First-principles data

Compound  Symmetry  Method  Mass per unit volume [g/cc]  Average nearest-neighbour interatomic distance [angstrom]  Lattice parameter a [angstrom]  Cell length b [angstrom]  Lattice constant c [angstrom]  Lattice parameter β (conventional cell) [°]
Hf$_{4}$Se$_{7}$Te  Cm, No. 8  PBEsol  7.633  2.669  12.62  7.452  9.021  134.4